compound	symmetry	functional	result
Ba1 Ga4 Pt2 Rh1	R-3m, rhombohedral	DFT (r2SCAN)	interband ε2 (3 eV) 8.1; interband ε2 (5 eV) 7.4
Fe7 Ge6 Ti4	Im-3m, cubic	DFT (r2SCAN)	interband ε2 (3 eV) 16; interband ε2 (5 eV) 10
quadruple perovskite TmCu3Mn4O12	Im-3, cubic	r²SCAN+U	interband ε2 (0.5 eV) 4.3; interband ε2 (0.75 eV) 2.1; interband ε2 (1 eV) 1.5; interband ε2 (1.25 eV) 1.4; interband ε2 (1.5 eV) 1.3; interband ε2 (2 eV) 4.0
YAu4Zn2	I4/mmm	DFT (r2SCAN)	interband ε2 (0.5 eV) 79; interband ε2 (0.75 eV) 42; interband ε2 (1 eV) 25; interband ε2 (1.25 eV) 19; interband ε2 (1.5 eV) 20; interband ε2 (2 eV) 18
La3 Sc1 Se8 Y3	R-3m, rhombohedral	r²SCAN+rVV10	interband ε2 (0.5 eV) 16; interband ε2 (0.75 eV) 10; interband ε2 (1 eV) 3.9; interband ε2 (1.25 eV) 1.8; interband ε2 (1.5 eV) 1.2; interband ε2 (2 eV) 2.3
Cu3 Mg4 Rh1	P4/mmm, tetragonal	DFT (r2SCAN)	interband ε2 (3 eV) 7.8; interband ε2 (5 eV) 3.9
Ag1 Sr2 Zn2	C2/m, monoclinic	DFT (r2SCAN)	interband ε2 (3 eV) 3.2; interband ε2 (5 eV) 2.7
Au4 Mg1 Si3 Sr2	P-4m2, tetragonal	DFT (r2SCAN)	interband ε2 (3 eV) 11; interband ε2 (5 eV) 5.8
Al1 La2 Ni2	C2/c, monoclinic	DFT (r2SCAN)	interband ε2 (3 eV) 15; interband ε2 (5 eV) 5.4
Ba2Pd2Ag	Immm	DFT (r2SCAN)	interband ε2 (3 eV) 8.8; interband ε2 (5 eV) 4.6
Ag1 Cd2 Ga1 O4	I-42m, tetragonal	DFT (r2SCAN)	interband ε2 (0.5 eV) 1.4; interband ε2 (0.75 eV) 1.9; interband ε2 (1 eV) 2.0; interband ε2 (1.25 eV) 1.9; interband ε2 (1.5 eV) 1.7; interband ε2 (2 eV) 1.7
Mo2 V2 W1	C2/m, monoclinic	DFT (r2SCAN)	interband ε2 (0.5 eV) 105; interband ε2 (0.75 eV) 60; interband ε2 (1 eV) 43; interband ε2 (1.25 eV) 38; interband ε2 (1.5 eV) 32; interband ε2 (2 eV) 27
Ag1 Ni2 Y2	Cmmm, orthorhombic	DFT (r2SCAN)	interband ε2 (3 eV) 11; interband ε2 (5 eV) 4.5
Cu4 Ga3 In1 Y2	P-4m2, tetragonal	DFT (r2SCAN)	interband ε2 (3 eV) 9.3; interband ε2 (5 eV) 7.7
Sr3AlSi3	C2/m	DFT (r2SCAN)	interband ε2 (3 eV) 15; interband ε2 (5 eV) 6.2
Mo1 Zn5	Cmmm, orthorhombic	DFT (r2SCAN)	interband ε2 (3 eV) 19; interband ε2 (5 eV) 15